First-principles data

Ag<sub>2</sub>AlSc<sub>3</sub> (P4/mmm) / r2SCAN meta-GGA (remark: metallic, and in good metals electrons carry most of the heat) / Pugh ratio (K/G) 2.21 / longitudinal elastic wave velocity (v<sub>l</sub>) 5.12 km s⁻¹ / transverse acoustic velocity 2.72 km s⁻¹ / average speed of sound 3.04 km s⁻¹ / Debye temperature 335 K / minimum lattice thermal conductivity 0.80 W/m·K
P<sub>2</sub>PtSc<sub>6</sub>Se<sub>3</sub> (C2/m) / r2SCAN meta-GGA / electronic density of states N(E<sub>F</sub>) with SO coupling 0.54 per eV per atom
Pd<sub>5</sub>Sn<sub>3</sub>Sr (Cmcm) / r2SCAN meta-GGA / imaginary dielectric function ε<sub>2</sub> (interband only) at 0.5 eV 84 / imaginary dielectric function ε<sub>2</sub> (interband only) at 0.75 eV 53 / imaginary dielectric function ε<sub>2</sub> (interband only) at 1 eV 39 / imaginary dielectric function ε<sub>2</sub> (interband only) at 1.25 eV 30 / imaginary dielectric function ε<sub>2</sub> (interband only) at 1.5 eV 20 / imaginary dielectric function ε<sub>2</sub> (interband only) at 2 eV 14
RbSnVCl6 (P312) / r2SCAN+U+rVV10 / local magnetic moment on V 1.79 Bohr magnetons